compound, system, theory, remark, minimum energy thermochemically required for the reaction at 0 K [eV]
gas-phase dissociative electron attachment e⁻ + AlH3(NCMe) → AlH2(NCMe) + H⁻, NCMe: acetonitrile, PBE0-D3(BJ)//ωB97X-D3(BJ), not checked against measurements, 2.58
gas-phase dissociative electron attachment e⁻ + ZrCl(OMe)2 → Zr(OMe)2 + Cl⁻, -, CCSD(T)//ωB97X-D3(BJ), not checked against measurements; a ground state's spin is unsure, 1.90
gas-phase electron-impact dissociative ionization e + TaOCl3 → TaCl3⁺ + O + 2e, -, B2GP-PLYP-D3(BJ)//ωB97X-D3(BJ), not checked against measurements, 15.82
EI fragmentation pathway AgS + e⁻ → Ag⁺ + S + 2e⁻ (gas phase), -, PBE0-D3(BJ)//ωB97X-D3(BJ), not checked against measurements, 9.93
dissociation of an isolated BH3(PH3) molecule into BH2(PH3) and H⁻ upon capture of a free electron, -, PBE0-D3(BJ)//ωB97X-D3(BJ), not checked against measurements, 3.17
gas-phase electron-impact dissociative ionization e + ZrCl(NH2)3 → Zr(NH2)3⁺ + Cl + 2e, -, B2GP-PLYP-D3(BJ)//ωB97X-D3(BJ), not checked against measurements, 11.01
gas-phase dissociative ionization e⁻ + BMe2(StBu) → BMe(StBu)⁺ + CH3 + 2 e⁻, -, ωB97M-V//ωB97X-D3(BJ), not checked against measurements, 10.13
gas-phase dissociative ionization e⁻ + PH2(OSiMe3) → PH(OSiMe3)⁺ + H + 2 e⁻, -, ωB97M-V//ωB97X-D3(BJ), not checked against measurements, 10.59
gas-phase dissociative ionization e⁻ + BEtCl2 → BCl2 + C2H5⁺ + 2 e⁻, -, ωB97M-V//ωB97X-D3(BJ), not checked against measurements, 12.46
gas-phase ion-pair formation e⁻ + i-C3F7OCH3 → CH3OC(CF3)2⁺ + F⁻ + e⁻, parent molecule: heptafluoroisopropyl methyl ether, r2SCAN-D4//ωB97X-D3(BJ), not checked against measurements, 9.50
"dissociative attachment of a free electron to SiCl3I (gas phase, products SiCl3⁻ and I)", -, CCSD(T)//ωB97X-D3(BJ), not checked against measurements, 0.15
gas-phase dissociative electron attachment e⁻ + InMe3(thf) → InMe2(thf) + CH3⁻, thf: tetrahydrofuran, r2SCAN-D4//ωB97X-D3(BJ), not checked against measurements, 2.67
gas-phase dissociative electron attachment e⁻ + TaCl2(OMe) → TaCl2 + OCH3⁻, -, ωB97M-V//ωB97X-D3(BJ), not checked against measurements; spin-contaminated; a ground state's spin is unsure, 3.68
gas-phase dissociative electron attachment e⁻ + iPrCpH → iPrCp⁻ + H, parent molecule: 1-isopropylcyclopentadiene, B2GP-PLYP-D3(BJ)//ωB97X-D3(BJ), not checked against measurements, 1.59
gas-phase electron-impact dissociative ionization e + TiOI2 → TiOI⁺ + I + 2e, -, r2SCAN-D4//ωB97X-D3(BJ), "not checked against measurements; includes a large, rough spin-orbit shift", 10.92
the gas-phase dissociative ionization e⁻ + AlH3(C2H4) → AlH3⁺ + C2H4 + 2 e⁻, -, CCSD(T)//ωB97X-D3(BJ), not checked against measurements, 10.85
gas-phase dissociative ionization e⁻ + GeH2MeCl → GeH2Cl⁺ + CH3 + 2 e⁻, -, PBE0-D3(BJ)//ωB97X-D3(BJ), not checked against measurements, 11.31
gas-phase dissociative ionization e⁻ + TaCl2(OMe) → TaCl2⁺ + OCH3 + 2 e⁻, -, PBE0-D3(BJ)//ωB97X-D3(BJ), not checked against measurements, 12.58
"dissociative electron ionisation of isolated Ag(N2) (products: Ag⁺, N2, 2 e⁻)", -, r2SCAN-D4//ωB97X-D3(BJ), not checked against measurements, 7.81
the gas-phase dissociative electron attachment e⁻ + ReCl4 → ReCl3⁻ + Cl, -, r2SCAN-D4//ωB97X-D3(BJ), not checked against measurements; a ground state's spin is unsure, 1.19
"dissociative attachment of a free electron to WH2Cl2 (gas phase, products WH2Cl⁻ and Cl)", -, PBE0-D3(BJ)//ωB97X-D3(BJ), not checked against measurements, 2.89
gas-phase electron-impact dissociative ionization e + SiFClI → SiClI⁺ + F + 2e, -, B2GP-PLYP-D3(BJ)//ωB97X-D3(BJ), not checked against measurements, 13.67
ZnH⁺ + CF3 + 2e⁻ channel in electron ionization of gas-phase ZnH(CF3), -, B2GP-PLYP-D3(BJ)//ωB97X-D3(BJ), not checked against measurements, 10.96
electron-induced dipolar dissociation of gaseous BaI2 into I⁻ and BaI⁺, -, CCSD(T)//ωB97X-D3(BJ), not checked against measurements, 5.84
dissociation of an isolated ZnCl(O2CH) molecule into Zn(O2CH) and Cl⁻ upon capture of a free electron, -, PBE0-D3(BJ)//ωB97X-D3(BJ), not checked against measurements, 0.81
gas-phase dissociative ionization e⁻ + BCl2(NMe3) → BCl2 + NMe3⁺ + 2 e⁻, -, PBE0-D3(BJ)//ωB97X-D3(BJ), not checked against measurements, 9.02
"reaction TiH3Cl(g) + e⁻ → TiH3⁺(g, rearranged) + Cl⁻(g) + e⁻", -, PBE0-D3(BJ)//ωB97X-D3(BJ), not checked against measurements, 7.92
the gas-phase dissociative ionization e⁻ + Ta(NtBu)H3 → TaH3⁺ + NtBu + 2 e⁻, -, PBE0-D3(BJ)//ωB97X-D3(BJ), not checked against measurements, 14.27
fragmentation of an isolated B(CF3)2 molecule into B(CF3)⁻ and CF3 upon electron attachment, -, r2SCAN-D4//ωB97X-D3(BJ), not checked against measurements, 2.16
EI fragmentation pathway TiH + e⁻ → Ti⁺ + H + 2e⁻ (gas phase), -, r2SCAN-D4//ωB97X-D3(BJ), not checked against measurements, 9.10
gas-phase dissociative ionization e⁻ + tBuI → CH3CICH3 + CH3⁺ + 2 e⁻, parent molecule: tert-butyl iodide, ωB97M-V//ωB97X-D3(BJ), -, 13.45
gas-phase dissociative electron attachment e⁻ + YH(OEt)2 → Y(OEt)2⁻ + H, -, PBE0-D3(BJ)//ωB97X-D3(BJ), not checked against measurements, 2.04